1. dissociation of adsorbed AlH$_{2}$I into AlH$_{2}$* and I* on Al-terminated NiAl(100): rev-vdW-DF2 Al-I separation at the saddle point for the dissociating bond 3.13 Å, ν‡ (magnitude of the imaginary frequency, fixed slab) 8 cm^-1, total net Bader charge of the adsorbed species in the TS geometry -1.54 e, change in forward activation energy on including zero-point energy 0.00 eV